HSE predicts that N on As's site next to O on As's site in zinc-blende GaAs (F-43m) (charge 0, spin 1/2, about Cs symmetry, nucleus: As with 4 Ga at 2.44 to 2.55 Å, 2.55 Å from the atom with the most spin, mean of 2 alike) (remark: this charge is never the stable one; the isotropic part lacks core polarization; in a test radical the isotropic part was over 25% off the all-electron value) has a ⁷⁵As A-tensor principal value closest to zero of 135 MHz, a ⁷⁵As A-tensor principal value (second largest in magnitude) of 140 MHz and a ⁷⁵As hyperfine principal component Azz (largest in magnitude) of 206 MHz.